We ran r2SCAN on an ordered Zr0.5Ti0.5N(11-20) slab [R-3m, #166] (film 7.8 angstroms in thickness) (remark: doubtful) and found that its density of states within about 0.2 eV of the Fermi level is 0.464 states/eV per atom.
We ran PBE on the (010) surface of NiAgCu2 [P21/m] (5.3 Å film) and found that its calculated band gap is 0.0 eV.
When gallium incorporated on the tin sublattice in ordered Sn0.25Si0.25Ge0.5 [R3m, #160] (site fraction 1/7) is calculated with RPBE, the density of states within about 0.4 eV of the Fermi level is 0.115 states/eV per atom.
When the (010) surface of Ga3P2Sb [Imm2] (6.1 Å film) is calculated with PBEsol (remark: doubtful: it includes the strain energy of another functional's geometry), the surface energy is 0.8 J/m2.